formula; system; method; remark; result
amorphous In-Ga-Zn oxide (In:Ga:Zn = 4:2:3); "O atom (bonded to 1 In, 1 Ga and 2 Zn; 3.20 Å from the defect) at an O vacancy (charge 0; the missing O was bonded to 1 In, 1 Ga and 1 Zn; nearest metals Ga at 1.5 Å, In at 1.7 Å, Zn at 2.3 Å, In at 3.2 Å and Zn at 3.4 Å)"; LAK on r²SCAN geometries; "such values missed their lab check; a learned potential made the glass"; NQCC C_Q for ¹⁷O 2.05 MHz
amorphous form of InGaZnO₄; "O atom (bonded to 2 In and 2 Zn; 2.68 Å from the defect) at an O vacancy holding one H (charge -1; as H on metal; the missing O was bonded to 2 In, 1 Ga and 1 Zn; nearest metals In at 1.6 Å, In at 2.0 Å, Zn at 2.2 Å, Ga at 3.3 Å and Ga at 3.4 Å)"; HSE06 on r²SCAN geometries; "such values missed their lab check; a learned potential made the glass; metals trap two of the electrons, and in HSE06 such forms are almost never as stable as charge +1; the sign means little, as η is near 1"; NQCC C_Q for ¹⁷O -2.68 MHz
Ga-Zn-O in the amorphous phase (Ga:Zn at. ratio 1:1); "O atom (of a hydroxyl; neighbours Ga at 1.85 Å (which has 4 O), Zn at 2.03 Å (4 O), Zn at 2.47 Å (3 O); H at 0.977 Å; 0.98 Å from the defect) at interstitial H (charge -1; as a hydroxyl; nearest metals Ga at 2.5 Å, Ga at 2.5 Å, Zn at 2.5 Å, Zn at 2.6 Å and Zn at 2.8 Å)"; HSE06 on r²SCAN geometries; "such values missed their lab check; a learned potential made the glass; metals trap two of the electrons, and in HSE06 such forms are almost never as stable as charge +1"; "NQCC C_Q for ¹⁷O -6.77 MHz; electric-field-gradient (EFG) asymmetry η 0.84"
amorphous form of Ga₂O₃; O atom (bonded to 4 Ga at 1.95 to 2.22 Å), undefected host, quenched structure no. 3; HSE06 on r²SCAN geometries; "such values missed their lab check; a learned potential made the glass"; NQCC C_Q for ¹⁷O 4.55 MHz
a-In–Ga–Zn–O with cation ratio In:Ga:Zn = 1:3:2; "O atom (bonded to 1 In and 3 Ga; to 1 In and 2 Ga without the defect; 3.71 Å from the defect) at an O vacancy holding one H (charge +1; as H on metal; the missing O was bonded to 3 Ga; nearest metals Ga at 1.7 Å, Ga at 2.0 Å, Ga at 2.2 Å, Ga at 3.5 Å and Ga at 3.5 Å)"; HSE06 on r²SCAN geometries; "such values missed their lab check; a learned potential made the glass"; NQCC C_Q for ¹⁷O 2.85 MHz
a-In–Ga–Zn–O with cation ratio In:Ga:Zn = 4:1:1; "O atom (neighbours Zn at 1.98 Å (which has 4 O), In at 2.10 Å (5 O), Zn at 2.12 Å (5 O), In at 2.26 Å (6 O); 3.82 Å from the defect) at interstitial H (charge -1; as H on metal; nearest metals In at 1.8 Å, In at 2.0 Å, In at 2.4 Å, In at 3.2 Å and In at 3.6 Å)"; r2SCAN; "such values missed their lab check; a learned potential made the glass; the structure isn't a minimum in HSE06; usually not the lowest form at this charge; includes a lasting rearrangement of the glass"; "NQCC C_Q for ¹⁷O 2.24 MHz; electric-field-gradient (EFG) asymmetry η 0.69"
a-In–Ga–Zn–O with cation ratio In:Ga:Zn = 1:1:2; O atom (bonded to 1 Ga and 2 Zn at 1.83 to 1.92 Å), undefected host, quenched structure no. 6; r²SCAN with semicore states; "such values missed their lab check; a learned potential made the glass"; NQCC C_Q for ¹⁷O 4.81 MHz
a-In–Ga–Zn–O with cation ratio In:Ga:Zn = 3:1:2; O atom (bonded to 1 In, 1 Ga and 1 Zn at 1.80 to 2.04 Å), undefected host, quenched structure no. 7; r²SCAN with semicore states; "such values missed their lab check; a learned potential made the glass"; NQCC C_Q for ¹⁷O 5.51 MHz